We ran HSE06 on a thin film exposing the (100) face of HfCuSi2 (around 7 angstroms thick, outermost copper swapped out for silver) and found that its work function Φ is 4.5 eV.
When a thin film exposing the (001) face of Au2Cu (around 11 angstroms thick, outermost gold swapped out for palladium) is calculated with HISS, the work function Φ is 5.0 eV.
We ran HSE06 on the (11-20) surface plane of hexagonal BaPtZn (space group P63/mmc) (film 8.8 angstroms in thickness) and found that its work function Φ is 2.7 eV.
When a thin film exposing the (110) face of HfFeRhAl (around 9 angstroms thick, outermost aluminum swapped out for indium) is calculated with HSE12 (remark: doubtful), the work function Φ is 4.2 eV.
When the (110) surface plane of tetragonal ZrNb4Mn5 (space group P4/mmm) (film 6.5 angstroms in thickness) is calculated with r²SCAN (remark: doubtful), the work function Φ is 4.3 eV.
We ran r²SCAN on a thin film exposing the (100) face of SrScHfPt2 (thickness ≈ 9 Å) and found that its work function Φ is 3.5 eV.
We ran AM05 on the (100) surface of NiAu4 (space group I4/m) (9.5 Å film) and found that its work function Φ is 5.0 eV.
When the (010) surface plane of orthorhombic Sr2CaGa2Ge2 (space group Immm) (film 9.2 angstroms in thickness) is calculated with r²SCAN+SOC, the work function Φ is 3.4 eV.
When the (10-10) surface plane of hexagonal Zr3PtPd2Al3 (space group P-62m) (film 6.0 angstroms in thickness) is calculated with r²SCAN, the work function Φ is 3.5 eV.
When the (001) surface plane of orthorhombic La3Bi2Te (space group Immm) (film 13.8 angstroms in thickness) is calculated with HSE06, the work function Φ is 3.3 eV.
When the (101) surface plane of tetragonal MgTi2Ga2 (space group P4/mbm) (film 9.2 angstroms in thickness) is calculated with EV93, the work function Φ is 3.3 eV.
We ran LDA on a thin film exposing the (001) face of SrPd4Bi2 (slab thickness of about 11 Å, surface indexed in the ordered cell) and found that its work function Φ is 3.9 eV.
We ran HSE06 on the (110) surface of Ta2Ru (space group P4/mmm) (6.7 Å film) and found that its work function Φ is 4.6 eV.
We ran LDA on the (11-20) surface plane of hexagonal CuSe2 (copper diselenide) (space group P63/mmc) (film 9.5 angstroms in thickness) and found that its work function Φ is 5.4 eV.
When the (0001) surface of Cu3In (space group P63/mmc) (6.4 Å film) is calculated with GGA-PBEsol, the work function Φ is 4.6 eV.
When the (110) surface plane of tetragonal ordered IrIn0.5Ga0.5 (space group P4/mmm) (film 12.6 angstroms in thickness) is calculated with r²SCAN+SOC, the work function Φ is 4.9 eV.
When the (10-10) surface plane of hexagonal Zr6GaBi2 (space group P-62m) (film 19.9 angstroms in thickness) is calculated with HSE06, the work function Φ is 3.5 eV.
When the (110) surface plane of monoclinic SrPt2In2 (space group C2/m) (film 12.1 angstroms in thickness) is calculated with HSE06, the work function Φ is 4.1 eV.
We ran GGA-PBEsol on the (10-10) surface plane of rhombohedral LaIr2PdAl4 (space group R-3m) (film 3.7 angstroms in thickness) and found that its work function Φ is 3.8 eV.
We ran r²SCAN on the (10-10) surface plane of trigonal ScHf2N3 (space group P-3m1) (film 13.7 angstroms in thickness) and found that its work function Φ is 4.1 eV.
We ran MS0 on a (100) film of Sc4TiAs5 (about 8 Å thick ({310} on the underlying cubic axes)) and found that its work function Φ is 3.9 eV.
When the (0001) surface of Au2ZnGa2 (space group P-3m1) (15.8 Å film) is calculated with TASK (remark: doubtful: the k-mesh, or the interpolation on it, may be too coarse), the work function Φ is 4.4 eV.
When a thin film exposing the (001) face of Au2Al (around 11 angstroms thick, outermost gold swapped out for copper) is calculated with GGA-PBEsol, the work function Φ is 4.4 eV.
When the (100) surface of RuIr2Co (space group I4/mmm) (5.6 Å film) is calculated with N12 (remark: doubtful), the work function Φ is 4.8 eV.
We ran HISS on the (10-10) surface of CrPdP (space group P-62m) (21.9 Å film) and found that its work function Φ is 4.4 eV.
When the (100) surface plane of tetragonal LaIr2B2C (space group I4/mmm) (film 9.6 angstroms in thickness) is calculated with HSE06, the work function Φ is 4.0 eV.
When the (100) surface of Ta5Mo4 (space group I4/mmm) (19.3 Å film) is calculated with HSE06, the work function Φ is 4.0 eV.
When the (10-10) surface plane of rhombohedral KYTe2 (space group R-3m) (film 12.8 angstroms in thickness) is calculated with r²SCAN, the work function Φ is 4.2 eV.
When the (110) surface plane of tetragonal Zr2CoNiSb2 (space group I-42d) (film 8.5 angstroms in thickness) is calculated with r²SCAN+rVV10, the work function Φ is 4.2 eV.
When the (100) surface plane of tetragonal BaCaSb (space group P4/nmm) (film 12.3 angstroms in thickness) is calculated with HSE12s, the work function Φ is 2.7 eV.
We ran MS-PBEl on a thin film exposing the (11-20) face of MgIr2Zn6 (~7 Å thick ({10-10} of the parent hexagonal lattice)) and found that its work function Φ is 4.0 eV.
We ran HSEsol+SOC on the (010) surface plane of monoclinic VNiGe (space group P21/m) (film 8.1 angstroms in thickness) and found that its work function Φ is 4.7 eV.